Simulation summary

HCHO adsorbed on Co(0001) | RPBE//rev-vdW-DF2 (remark: the same calculation in rev-vdW-DF2 missed its lab check) | adsorption energy, with more negative values meaning stronger binding: -0.25 eV | E_form (ref. CH₄(g), H₂O(g), H₂(g)): 2.12 eV
the reaction CH2NH2* → CH2NH* + H* on Si-terminated tetragonal MoSi2(112) | rev-vdW-DF2 (remark: this method missed its lab check; the surface itself rearranges) | energy barrier for the surface reaction from the adsorbed initial state: 1.04 eV
yttrium-doped AlN, rocksalt phase, doping level 50% of cation sites, stress-free, Al₂₄Y₂₄N₄₈ SQS supercell, one configuration | HSE06 on r2SCAN+rVV10 geometries (remark: the same calculation in r2SCAN+rVV10 missed its lab check) | relative energy with respect to the wurtzite phase: 220.8 meV per formula unit
bare β-Si₃N₄ (0001) surface, C atom (bonded to 3 H and N; one of 2 alike) of intact adsorbed HNMe2, 0.67 nm⁻² coverage | r2SCAN ΔSCF on r2SCAN+rVV10 geometries (remark: not checked against measurements; the surface is metastable, as it has a lower form) | core-level C 1s binding-energy shift (relative to C bonded to 3 H and N in gaseous HNMe2): 0.31 eV | initial-state part of the C 1s shift (relative to C bonded to 3 H and N in gaseous HNMe2): 1.66 eV | final-state (screening) part of the C 1s shift (relative to C bonded to 3 H and N in gaseous HNMe2): -1.35 eV
gas-phase dissociative ionization e⁻ + Ru(CO)3(tBu-dad) → Ru(CO)2(tBu-dad) + CO⁺ + 2 e⁻, tBu-dad: 1,4-di-tert-butyl-1,4-diazabutadiene | ωB97M-V//ωB97X-D3(BJ) (remark: not checked against measurements; a ground state's spin is unsure) | thermochemical threshold E_th(0 K): 15.42 eV
hydroxylated m-ZrO₂(1̄11) slab carrying 4.5 bridging OH per nm², reaction C6H6N* + H* → aniline at a full inhibitor layer of aniline (bound by aniline + OH* → C6H6N* + H2O; 2.3 per nm²), 1.33 nm² surface unit cell | r2SCAN+rVV10 | d_TS(H–N) of the bond formed in the reaction: 1.38 Å | O–H separation at the saddle point for the bond that breaks: 1.18 Å | N–Zr separation at the saddle point for the bond that breaks: 2.35 Å | TS imaginary frequency (lower bound): 870 cm⁻¹ | zero-point energy (ZPE) correction to the activation barrier: -0.11 eV
InGaZnO₄ in the amorphous phase, O atom (bonded to 2 In and 1 Ga; 3.74 Å from the defect) at interstitial H (charge -1; as H on metal; nearest metals Ga at 1.6 Å, In at 2.1 Å, In at 2.7 Å, Zn at 3.3 Å and In at 3.4 Å) | r2SCAN (remark: not checked against measurements; a learned potential made the glass; usually not the lowest form at this charge; without the cell's charged background, about 0.2 eV higher per unit of positive charge; with the core hole its sign may differ) | initial-state contribution to the O 1s binding energy shift from the average over O atoms in the defect-free film: -0.37 eV | change in the atom's initial-state O 1s binding energy on introducing the defect: -0.17 eV
SiOCH model surface of methylated a-SiO₂ (2.8 Si-CH₃/nm², 1.4 OH/nm²), reaction aniline → NHPh* + H* (by N-H scission, opening one of the surface's Si-O bonds), 1.45 nm² surface unit cell | r2SCAN+rVV10 (remark: one patch of a glass that a learned potential made; the slab may have a lower form) | length of the new H-O bond in the product: 0.97 Å | length of the new N-Si bond in the product: 1.70 Å
amorphous indium zinc oxide with an atomic In:Zn ratio of 1:3, O atom (neighbours Zn at 1.88 Å (which has 4 O), Zn at 1.98 Å (4 O), Zn at 2.05 Å (4 O), In at 2.28 Å (6 O)), defect-free quenched configuration #3, spectral broadening 1 eV, measured ZnO peak used as the energy calibration standard | r2SCAN with a full core hole (remark: such values missed their lab check; a learned potential made the glass) | E_onset (O K-edge, σ = 0.25 Mb): 531.75 eV | O K-edge XAS centroid (528–548 eV): 538.57 eV | O K-edge XANES peak energy (peak 1 of 4): 534.9 eV | O K-edge photoabsorption peak location (no. 2 of 4): 537.9 eV | energy of the 3rd of 4 peaks in the O K-edge XAS spectrum: 544.2 eV | oxygen K-edge absorption peak energy (4th of 4 peaks): 546.6 eV
gas-phase reaction MoCl5 + Si(OH)(OSiH3)3 → Mo(OSi(OSiH3)3)Cl4 + HCl, second reactant: a molecular model of a lone silanol; surface modeled: silica | PW6B95-D3(BJ)//ωB97X-D3(BJ) (remark: not checked against measurements) | H(TS) − H(separated reactants) at 298 K on the doublet (S = 1/2) surface: -10.1 kJ mol⁻¹
VSi2 (P6222), Pt on Si's site | RPBE (remark: not checked against measurements) | E_f − E_f,min for Pt sites, V-rich limit bounded by zero native defect formation energy: 0.00 eV | E_f − E_f,min for Pt sites, Si-rich limit bounded by zero native defect formation energy: 3.56 eV | ΔE_f relative to the most stable Pt site (midpoint chemical potentials): 1.13 eV
Ni at the coincidence interface of Mo(110) with O-terminated α-quartz SiO2(0001), one solute atom per 1.19 nm², matched at 17:6 surface cells, rotated by 4.7°, SiO2 strained by -0.9% and -4.3% | PBEsol (remark: the same calculation in r2SCAN missed its lab check; an idealized interface, with no sites tried inside the SiO2; the partner has distorted; the conductor would break within itself first; the fracture surfaces are metastable; the bare oxygen-rich face may have a lower form) | change in Griffith work of interfacial separation per solute atom (Rice-Wang, negative if embrittling), solute on the molybdenum fracture surface: -0.85 eV
zinc blende Al0.75Sc0.25N with Ga on 50% of the cation sites, stress-free, one quasi-random Ga24Sc12Al12N48 cell | LDA (remark: not checked against measurements) | relative energy with respect to the wurtzite phase: 61.6 meV per formula unit
gas-phase reaction Sc(Me-amd)3 → Sc(CH3NC(CH2)NCH3)(Me-amd) + HMe-amd, HMe-amd: N,N'-dimethylacetamidine, Me-amd: N,N'-dimethylacetamidinate | transition-state theory on ωB97M-V//PBE0-D3(BJ) with Lindemann falloff (remark: this method missed its lab check on main-group rates; the saddle lies below the separated products) | log10 of the upper-bound rate coefficient in s⁻¹ (300 °C, 100 Pa N₂ buffer gas): -7.0
the gas-phase reaction Si(CF3)(NMe2)3 → Si(CF3)(NMe2)2 + NMe2 | a collision-limit estimate on ωB97M(2)//PBE0-D3(BJ) (remark: not checked against measurements) | upper bound on log10(k∞/s⁻¹) at 200 °C: -26.2 | upper bound on log10(k∞/s⁻¹) at 300 °C: -18.1 | upper bound on log10(k∞/s⁻¹) at 400 °C: -12.5
Si (001) (2×1 phase, H-capped elsewhere), gain peak (mostly the symmetric Si-H stretch of SiH3 bonded to Ge) in the infrared difference spectrum (after less before, reacting groups only, field normal to the surface, 20 cm-1 line width) of the step SiH3Cl(g) → SiH3* + Cl* (at the two atoms of one dimer (bare Ge and bare Ge)), 2.4 nm² supercell | r2SCAN+rVV10 (remark: not checked against measurements; this method's intensities are noisy on Si and Ge, and weak ones by twofold or more; the product may have lower forms) | increase in infrared intensity per cell (equivalent single line of the same height): 16 km/mol
pristine (111) facet of Au, ordered monolayer of the phosphonic acid C4H11O3P (R-PO(OH)2 → RPO3H* + ½ H2, R = butyl), 4.58 molecules per square nanometre, with 1 in the computational cell | BEEF-vdW on rev-vdW-DF2 geometries (remark: this kind of calculation missed its lab check; such changes were mostly too negative; without the herringbone reconstruction) | work function change upon coating: -0.94 eV
*SiCl₂ → *SiCl + *Cl on the Co/Si-terminated CoSi(100) facet | rev-vdW-DF2 (remark: the saddle has no imaginary mode on a rigid slab) | Cl-Si separation at the saddle point for the dissociating bond: 3.58 Å | transition-state net Bader charge of the adsorbate: -0.40 e | zero-point energy contribution to the forward activation barrier: 0.00 eV
gaseous SiI(OMe)2⁻, singlet, anion of: iododimethoxosilicon | ωB97X-D3(BJ) | net atomic charge of silicon in the Hirshfeld scheme: 0.07 e | net atomic charge of iodine in the Hirshfeld scheme: -0.47 e | Hirshfeld partial charge of each methoxide ligand: -0.30 e
free-standing (011) slab of monoclinic (P21/c) HfO₂ with 8 cation layers, 1 HCl adsorbed on each surface per 37 Å² cell | r2SCAN+rVV10 (remark: the same calculation in HSE06 missed its lab check; sensitive to the arrangement of H; the k-mesh can miss a band edge) | ionisation energy from the bulk band edge (mean of both faces): 7.98 eV
gaseous SeO2(OH), name: hydroxodioxoselenium | B2GP-PLYP-D3(BJ)//ωB97X-D3(BJ) (remark: not checked against measurements) | vertical ionization energy: 11.61 eV | adiabatic ionisation energy: 10.22 eV | electron affinity (vertical): 3.42 eV | adiabatic EA: 3.94 eV | anion vertical detachment energy: 4.25 eV
wurtzite-structure GaN with 33.3% of its cation sites occupied by In, (0001) thin film under 0% biaxial strain, one quasirandom Ga₃₂In₁₆N₄₈ supercell, monodomain state | r2SCAN+rVV10 (remark: this method missed its lab check) | piezoelectric modulus d33,f of a laterally clamped film along the surface normal: 2.99 pm/V
cyclo[CH₂CH₂CH₂CH₂CH₂]* + * → cyclo[CH₂CH₂CH₂CH₂CH]* + H* over Mo(321) | harmonic transition-state theory on optB88-vdW//rev-vdW-DF2 (remark: the same calculation in rev-vdW-DF2 missed its lab check on barriers) | log10 of the forward rate coefficient in s⁻¹ at 200 °C: 9.6 | log10 of the forward rate coefficient in s⁻¹ at 300 °C: 10.1 | log10 of the forward rate coefficient in s⁻¹ at 400 °C: 10.5 | 300 °C reverse rate constant per site at unit coverages, log10(k/s⁻¹): 0.6 | log10 of the reactive sticking coefficient at 300 °C: -1.1
product complex for the gas-phase abstraction reaction TaBr₅ + SiH₃ → TaBr₄ + SiH₃Br, multiplicity: doublet | ωB97X-D3(BJ) | relative entropy at 298 K and 1 bar (vs. separated reactants): -130.0 J/(mol K) | Hirshfeld charge of the first reactant fragment: -0.16 e | sum of atomic spin populations over the first reactant: 0.99
cubic diamond (C), Br interstitial migration, path: the lowest for long-range travel, charge -1 | PBEsol (remark: depends on the cell's size) | migration barrier: 5.53 eV
amorphous indium gallium zinc oxide with an atomic ratio of In:Ga:Zn = 1:3:6, O atom (neighbours Zn at 1.90 Å (which has 4 O), Zn at 1.97 Å (4 O), Zn at 2.00 Å (4 O), Zn at 2.09 Å (5 O); 3.06 Å from the defect) at an O vacancy holding one H (charge -1; as H on metal; the missing O was bonded to 2 Ga and 2 Zn; nearest metals Ga at 1.3 Å, Zn at 1.8 Å, Zn at 2.0 Å, Zn at 3.1 Å and Ga at 3.6 Å) | HSE06 on r2SCAN geometries (remark: such values missed their lab check; a learned potential made the glass; metals trap two of the electrons, and in HSE06 such forms are almost never as stable as charge +1; includes a lasting rearrangement of the glass) | NQCC C_Q for ¹⁷O: 2.12 MHz | asymmetry parameter η of the electric field gradient tensor: 0.17
TiN(001)/m-HfO₂(010)/TiN(001) (+3.7 O/nm²), O atom (bonded to 4 Hf at 2.15 to 2.40 Å; 4.3 Å into the monoclinic HfO2(010) from the electrode's outer plane) in a stack | r2SCAN ΔSCF (remark: atoms' shifts narrowly missed their lab check; one small model of the interface; the shift's zero is unsure by a few tenths of an eV) | O 1s binding energy shift relative to the average in monoclinic HfO₂(010) at 3 to 5.5 Å from the metal: 0.25 eV
complexation reaction [In(H₂O)₆]³⁺ + C₂O₄²⁻ = [In(C₂O₄)(H₂O)₄]⁺ + 2 H₂O in water, ligand, in any protonation state: oxalate | ωB97M-V/SMD//B3LYP-D4 with 12 explicit outer waters plus a DLPNO-CCSD(T) correction found without them (remark: the same calculation in ωB97M-V/SMD missed its lab check; the method's mean absolute error on like measurements is 2.3 log units) | log K for binding at 25 °C: 13.5
(001)-oriented polar orthorhombic HfO₂ (space group Pca2_1) between short-circuited nitrogen-terminated VN(111) electrodes, single-domain film with 8 cation layers, abrupt contacts to rock-salt VN strained to the film's lattice, zero of polarization at cubic fluorite, first layer at the contact that the polarization points away from | r2SCAN+rVV10 (remark: not checked against measurements; an electrode reconstructed) | average Bader charge of the cations in cation plane 7: 2.66 e | average Bader charge of the cations in cation plane 8: 2.58 e
aqueous cleavage of the Hf-O bond of Hf(OH)3-OZr(OH)3 (a cluster model of doped or mixed HfO2) by H2O2 (keeping its O-O bond), explicit solvation by 3 further H2O, 1 mol dm⁻³ etchant, mechanism in which the metal first coordinates the new ligand | ωB97M-V/C-PCM//B3LYP-D4 (remark: this method missed its lab check; the change with temperature is unreliable; the metal has fewer neighbors than in many solids, so may react far more easily than its film; the metal may hold too few waters; ωB97M-V's barriers on metals are below measured ones; forms with a further bridge, which can be much lower, were left out) | log₁₀(k_TST/s⁻¹) per bond (80 °C, [etchant] = 1 M): 3.9
an isolated pair of neutral Ge and Xe atoms, lowest electronic state found, head-on collision, by centre-of-mass energy | scalar-relativistic ωB97M-V (remark: not checked against measurements) | minimum internuclear distance at a collision energy of 1 eV: 2.385 Å | minimum internuclear distance at a collision energy of 3 eV: 2.126 Å | minimum internuclear distance at a collision energy of 10 eV: 1.809 Å | minimum internuclear distance at a collision energy of 30 eV: 1.507 Å | minimum internuclear distance at a collision energy of 100 eV: 1.176 Å | minimum internuclear distance at a collision energy of 300 eV: 0.911 Å
Pt(CH3)2(cod) adsorbed on Si-terminated PtSi(011) (axes b < a < c), cod: 1,5-cyclooctadiene | rev-vdW-DF2 | d_min(Pt–Si), adsorbate Pt to surface Si: 2.27 Å | d_min(C–Si), adsorbate C to surface Si: 1.91 Å | maximum Pt-C bond length within the adsorbate: 2.34 Å | maximum C-C bond length within the adsorbate: 1.55 Å